Computed values

| compound | space group | functional | remark | net moment [μB/atom] |
|---|---|---|---|---|
| Br6 K2 Mn1 | Fm-3m | r2SCAN+rVV10 | - | 0.00 |
| CsKCoO3 | P21/m | r2SCANh | - | 0.00 |
| Al3 C3 Hf2 N1 | P6_3/mmc | PBE | - | 0.00 |
| Ca5 F16 Ti3 | R-3m | r²SCAN | the magnetic order is undecided | 0.08 |
| Mg1 O4 Ti2 | P-4m2 | PBE | - | 0.08 |
| diphosphorus tetrachloride (P2Cl4) | P-1 | r2SCAN+D4 | - | 0.00 |
| Au1 Cu1 Sn1 Te3 | Cc | HSE06 | - | 0.00 |
| Cd1 Cl4 O2 V2 | P2_1/c | r2SCAN+rVV10 | - | 0.00 |
| A-site-ordered perovskite CaCu3Fe4O12 | Im-3 | r2SCANh | - | 0.65 |
| As1 Na1 Rh1 | P2_13 | r²SCAN | - | 0.00 |
| LiCoSbO4 | P4122 | r2SCAN+U | - | 0.00 |
| Ba1 Li1 Nb1 O4 | P4/nmm | r²SCAN | - | 0.00 |